HfSiO₄ in the amorphous state, one Ne atom
functional: r2SCAN on r2SCAN+rVV10 geometries
remark: not checked against measurements; a learned potential made the glass; in some cells the top is approximate, as no saddle converged
permeation energy barrier ΔE_perm (top of the easiest pathway through the glass, with the free gas as zero), median value for 5 cells: 0.90 eV
activation energy for diffusion, from the most stable site to the top of the easiest path through the glass (median of 5 cells): 0.93 eV

IGZO (P2/m), Mg_Zn–Fᵢ complex, Ga and Zn ordered in rows, charge 0, spin 1/2, about C1 symmetry, nucleus: Ga with 5 O at 1.88 to 2.12 Å, 3.55 Å from the atom with the most spin
functional: r2SCAN on HSE06 geometries
remark: a lower, rearranged state exists; the sign means little, as η is near 1
⁶⁹Ga nuclear quadrupole coupling eQV_zz/h: -4.99 MHz

a-In-Ga-O (cation ratio In:Ga = 1:1), Ga atom (bonded to 4 O; 2.67 Å from the defect) at interstitial H (charge -1; as H on metal; nearest metals Ga at 1.6 Å, In at 1.9 Å, Ga at 2.7 Å, In at 2.9 Å and Ga at 3.0 Å)
functional: LAK on r2SCAN geometries
remark: such values missed their lab check; a learned potential made the glass; usually not the lowest form at this charge
nuclear quadrupole coupling constant C_Q of ⁷¹Ga: 15.4 MHz

gas-phase ion-pair formation e⁻ + BH2(NMe3) → BH2⁻ + NMe3⁺ + e⁻
functional: CCSD(T)//ωB97X-D3(BJ)
remark: not checked against measurements; a ground state's spin is unsure
thermochemical threshold Eth(0 K): 9.28 eV

initially clean GaAs(110) after adsorption of 8.9 Cl atoms per nm², reaction HCl(g) → Cl(surface) + 1/2 H2(g), in-plane supercell area: 1.35 nm2
functional: rev-vdW-DF2//r2SCAN+rVV10
remark: r2SCAN+rVV10 missed its lab check on metals; a rebuilt layer, which a real surface needn't reach
ΔEr averaged over coverage from 0 to this value: -0.78 eV

CCHCH₂CCCHCHC* → CHCCCH₂CHC* + CHC* on Rh(211)
functional: harmonic transition-state theory on optB88-vdW//rev-vdW-DF2
remark: the same calculation in rev-vdW-DF2 missed its lab check on barriers
log10(kf/s⁻¹) at 200 °C: 0.1
log10(kf/s⁻¹) at 300 °C: 2.5
log10(kf/s⁻¹) at 400 °C: 4.1
log10 of the reverse rate coefficient in s⁻¹ per surface site at 300 °C, for unit coverages of the reacting species: -1.4

third intermediate in the aqueous cleavage of the Ge-O bond of GeF3-OGe(OH)3 (a cluster model of GeO2) by HF, 3 further explicit waters, etchant at 1 mol/L, associative path; at this point: adduct
functional: B3LYP-D4/C-PCM
length of the Ge–O bond to the leaving group: 1.962 Å

amorphous Si3N4 with 4.3 NH2 and 4.3 NH per nm², reaction Mo(NtBu)2(NMe2)2 → MoC12H30N4* (in which the surface's N-Si bond parts; Mo(NtBu)2(NMe2)2 = bis(tert-butylimido)bis(dimethylamido)molybdenum), 2.33 nm² cell, gas at 10 Pa
functional: transition-state theory on rev-vdW-DF2//r2SCAN+rVV10
remark: this method missed its lab check on sticking probabilities; its edge-sharing tetrahedra may be unusually reactive; one patch of a glass that a learned potential made; other bonds change too; the slab has a lower form; with estimated vibrations
lg(r_net / s⁻¹) per site, competing pathways excluded, T = 150 °C: -11.2
lg(r_net / s⁻¹) per site, competing pathways excluded, T = 250 °C: -10.0
lg(r_net / s⁻¹) per site, competing pathways excluded, T = 350 °C: -9.2
lg(r_net / s⁻¹) per site, competing pathways excluded, T = 450 °C: -8.7